Computed values

| Compound | Symmetry | Functional | Result |
|---|---|---|---|
| Sm2Co(SO4)2(TeO3)2 | P-1 | r2SCAN+U | average Sm vibrational frequency ωav 136 cm-1; average Co vibrational frequency ωav 214 cm-1; average Te vibrational frequency ωav 185 cm-1; average S vibrational frequency ωav 685 cm-1; average O vibrational frequency ωav 474 cm-1 |
| Y2CdS4 thiospinel | - | r2SCAN+rVV10 | average Y vibrational frequency ωav 149 cm-1; average Cd vibrational frequency ωav 98 cm-1; average S vibrational frequency ωav 233 cm-1 |
| orthorhombic perovskite SrHfO3 | Pnma | r2SCAN meta-GGA | average Sr vibrational frequency ωav 131 cm-1; average Hf vibrational frequency ωav 168 cm-1; average O vibrational frequency ωav 397 cm-1 |
| cubic yttrium iridium oxide Y2Ir2O7 | Fd-3m | r2SCAN meta-GGA | arithmetic mean of the phonon frequencies 358 cm-1; Debye temp. (from avg. phonon frequency) 686 K; maximum phonon gap width Δω_max 28 cm-1; zero-point energy (ZPE) 66.5 meV per atom; gravimetric heat capacity at constant volume (298 K) 0.311 kJ/(kg K) |
| tetragonal barium bismuth oxide Ba5Bi3O | I4/mcm | r2SCAN+rVV10 | arithmetic mean of the phonon frequencies 96 cm-1; Debye temp. (from avg. phonon frequency) 183 K; maximum phonon gap width Δω_max 135 cm-1; zero-point energy (ZPE) 17.8 meV per atom; gravimetric heat capacity at constant volume (298 K) 0.164 kJ/(kg K) |
| beta-ZrNBr | - | r2SCAN+rVV10 | average Zr vibrational frequency ωav 217 cm-1; average N vibrational frequency ωav 539 cm-1; average Br vibrational frequency ωav 128 cm-1 |
| orthorhombic RbDy(SO4)2 | Pnna | r2SCAN meta-GGA | average Rb vibrational frequency ωav 76 cm-1; average Dy vibrational frequency ωav 127 cm-1; average S vibrational frequency ωav 689 cm-1; average O vibrational frequency ωav 518 cm-1 |
| rhombohedral nickel telluride NiTe | R-3m | r2SCAN+rVV10 | average Ni vibrational frequency ωav 190 cm-1; average Te vibrational frequency ωav 120 cm-1 |
| tetragonal radium iron selenide RaFe2Se4 | I4/m | r2SCAN+rVV10 | average Ra vibrational frequency ωav 44 cm-1; average Fe vibrational frequency ωav 218 cm-1; average Se vibrational frequency ωav 136 cm-1 |
| CuGa2AsSe2 | I-4m2 | r2SCAN meta-GGA | average Cu vibrational frequency ωav 121 cm-1; average Ga vibrational frequency ωav 173 cm-1; average As vibrational frequency ωav 190 cm-1; average Se vibrational frequency ωav 161 cm-1 |
| orthorhombic ordered CdTe0.75S0.25 | Pmm2 | r2SCAN+rVV10 | average Cd vibrational frequency ωav 96 cm-1; average Te vibrational frequency ωav 109 cm-1; average S vibrational frequency ωav 231 cm-1 |
| orthorhombic barium strontium oxide BaSr2O3 | Immm | r2SCAN meta-GGA | average Ba vibrational frequency ωav 104 cm-1; average Sr vibrational frequency ωav 136 cm-1; average O vibrational frequency ωav 271 cm-1 |
| monoclinic Ag2SiSe3 | P2_1/c | r2SCAN meta-GGA | average Ag vibrational frequency ωav 69 cm-1; average Si vibrational frequency ωav 356 cm-1; average Se vibrational frequency ωav 142 cm-1 |
| tetragonal lanthanum nickel oxide La3Ni2O6 | I4/mmm | r2SCAN+U | average La vibrational frequency ωav 139 cm-1; average Ni vibrational frequency ωav 210 cm-1; average O vibrational frequency ωav 354 cm-1 |
| monoclinic Na2Zn(OH)4 | P2_1/c | r2SCAN meta-GGA | average Na vibrational frequency ωav 192 cm-1; average Zn vibrational frequency ωav 177 cm-1; average O vibrational frequency ωav 362 cm-1; average H vibrational frequency ωav 1662 cm-1 |
| orthorhombic europium hydride EuH2 | Pnma | r2SCAN meta-GGA | average Eu vibrational frequency ωav 93 cm-1; average H vibrational frequency ωav 828 cm-1 |
| rhombohedral silver bismuth rhodium oxide AgBi2RhO6 | R3 | r2SCAN meta-GGA | arithmetic mean of the phonon frequencies 278 cm-1; Debye temp. (from avg. phonon frequency) 533 K; maximum phonon gap width Δω_max 39 cm-1; zero-point energy (ZPE) 51.7 meV per atom; gravimetric heat capacity at constant volume (298 K) 0.287 kJ/(kg K) |
| monoclinic scandium gallium aluminum oxide ScGa2AlO6 | C2/c | r2SCAN meta-GGA | average Sc vibrational frequency ωav 296 cm-1; average Ga vibrational frequency ωav 253 cm-1; average Al vibrational frequency ωav 388 cm-1; average O vibrational frequency ωav 487 cm-1 |
| monoclinic neodymium phosphide NdP5 | P2_1/m | r2SCAN meta-GGA | average Nd vibrational frequency ωav 110 cm-1; average P vibrational frequency ωav 297 cm-1 |
| tetragonal PdO | P4_2/mmc | r2SCAN meta-GGA | arithmetic mean of the phonon frequencies 351 cm-1; Debye temp. (from avg. phonon frequency) 673 K; maximum phonon gap width Δω_max 117 cm-1; zero-point energy (ZPE) 65.3 meV per atom; gravimetric heat capacity at constant volume (298 K) 0.312 kJ/(kg K) |
| monoclinic lanthanum copper telluride LaCuTe2 | P2_1/c | r2SCAN+rVV10 | average La vibrational frequency ωav 101 cm-1; average Cu vibrational frequency ωav 104 cm-1; average Te vibrational frequency ωav 106 cm-1 |
| triclinic Rb2AgAsS4 | P-1 | r2SCAN+rVV10 | average Rb vibrational frequency ωav 70 cm-1; average Ag vibrational frequency ωav 71 cm-1; average As vibrational frequency ωav 222 cm-1; average S vibrational frequency ωav 218 cm-1 |
| tetragonal Na2SrP4O12 | P4/nbm | r2SCAN meta-GGA | average Na vibrational frequency ωav 177 cm-1; average Sr vibrational frequency ωav 144 cm-1; average P vibrational frequency ωav 634 cm-1; average O vibrational frequency ωav 526 cm-1 |
| orthorhombic ordered Sr0.5Ca1.5Ge | Pmc2_1 | r2SCAN meta-GGA | average Sr vibrational frequency ωav 98 cm-1; average Ca vibrational frequency ωav 156 cm-1; average Ge vibrational frequency ωav 120 cm-1 |